Within PET-MAD-S 1.6 (machine-learned potential), Hf4VC5 (I4/mmm) is found to have a G_Hill of 169.2 GPa, an E_VRH of 408.1 GPa, an elastic stiffness c11 of 457.6 GPa, an elastic stiffness c12 of 154.8 GPa, an elastic stiffness c13 of 86.38 GPa and an elastic stiffness c33 of 511.9 GPa.
Within DFT (PBEsol), YSc4In2N7 (C2/m, monoclinic) is found to have a G_Hill of 121.7 GPa, an E_VRH of 301.2 GPa and a VRH Poisson's ratio of 0.238.
Within SevenNet-l3i5 (machine-learned potential), ZrV6MnFe (Cm, monoclinic) is found to have a G_Hill of 27.28 GPa, an E_VRH of 77.40 GPa, a highest Gamma-point phonon wavenumber of the calculated cell of 290.4 cm^-1, an energy relative to the composition-weighted average of ZrV6Mn2 and ZrV6Fe2 in their C2/m forms of -18.54 meV per atom, a VRH Poisson's ratio of 0.419 and a speed of sound (longitudinal, polycrystalline) of 5.363 km s⁻¹.
beta-Co2As2O7 (C2/m) was studied in PET-OMat-S (machine-learned potential) (remark: doubtful: the cell is unstable against strain in DFT), where its G_Hill equals 41.17 GPa, its E_VRH equals 109.9 GPa, its VRH Poisson's ratio equals 0.335, its speed of sound (longitudinal, polycrystalline) equals 5.966 km s⁻¹, its vt (polycrystal) equals 2.975 km s⁻¹ and its elastic-constant Debye temperature TD equals 430.3 K.
Mo3GeSi5 (Imm2, orthorhombic) was studied in PET-OMAD-S (machine-learned potential), where its G_Hill equals 152.8 GPa, its E_VRH equals 363.9 GPa, its VRH Poisson's ratio equals 0.191, its speed of sound (longitudinal, polycrystalline) equals 7.650 km s⁻¹, its vt (polycrystal) equals 4.729 km s⁻¹ and its elastic-constant Debye temperature TD equals 651.7 K.
Within MACE-MPA-0 (machine-learned potential), RhCu6Ag2 (Imm2) is found to have a G_Hill of 43.40 GPa, an E_VRH of 116.8 GPa, a highest Gamma-point phonon wavenumber of the calculated cell of 202.3 cm^-1, an energy relative to the composition-weighted average of RhCu8 and RhAg8 in their I4/mmm forms of 63.03 meV per atom, a VRH Poisson's ratio of 0.346 and a speed of sound (longitudinal, polycrystalline) of 4.413 km s⁻¹.
Al3Ga2N3As2 (C2, monoclinic) was studied in PET-MAD-S 1.6 (machine-learned potential), where its G_Hill equals 72.52 GPa, its E_VRH equals 182.7 GPa, its highest Gamma-point phonon wavenumber of the calculated cell equals 633.0 cm^-1, its energy relative to the composition-weighted average of Ga5N3As2 and Al5N3As2 in their C2 forms equals 31.50 meV per atom, its VRH Poisson's ratio equals 0.260 and its empirical Vickers hardness estimate equals 10.95 GPa.
Within PET-OMat-S (machine-learned potential), KScTe4 (P4/nbm, tetragonal) is found to have a G_Hill of 16.16 GPa, an E_VRH of 40.61 GPa, an elastic stiffness c11 of 62.45 GPa, an elastic stiffness c12 of 33.70 GPa, an elastic stiffness c13 of 11.16 GPa and an elastic stiffness c33 of 34.34 GPa.
Within PET-OMat-S (machine-learned potential), ZrNbFeCo3 (R3m, rhombohedral) is found to have a G_Hill of 77.05 GPa, an E_VRH of 199.8 GPa, a highest Gamma-point phonon wavenumber of the calculated cell of 327.1 cm^-1, an energy relative to the composition-weighted average of ZrNbCo4 and ZrNbFe4 in their F-43m forms of -0.016 meV per atom, a VRH Poisson's ratio of 0.296 and a speed of sound (longitudinal, polycrystalline) of 5.558 km s⁻¹.
ZnIn2SnSb4 (I-42m, tetragonal) was studied in PET-MAD-S 1.6 (machine-learned potential), where its G_Hill equals 21.75 GPa, its E_VRH equals 55.76 GPa, its elastic stiffness c11 equals 60.68 GPa, its elastic stiffness c12 equals 32.71 GPa, its elastic stiffness c13 equals 33.35 GPa and its elastic stiffness c33 equals 63.82 GPa.
Within MACE-MPA-0 (machine-learned potential), Sc6Zr3SO2 (C2/m, monoclinic) is found to have a G_Hill of 35.32 GPa, an E_VRH of 94.02 GPa, a highest Gamma-point phonon wavenumber of the calculated cell of 423.1 cm^-1, an energy relative to the composition-weighted average of Sc2ZrO and Sc2ZrS in their Cmmm forms of 35.77 meV per atom, a VRH Poisson's ratio of 0.331 and a speed of sound (longitudinal, polycrystalline) of 5.589 km s⁻¹.
CsCdTlCl6 (P312, trigonal) was studied in DFT (PBEsol), where its G_Hill equals 5.41 GPa, its E_VRH equals 14.51 GPa, its elastic stiffness c11 equals 28.70 GPa, its elastic stiffness c12 equals 15.77 GPa and its elastic stiffness c13 equals 10.72 GPa.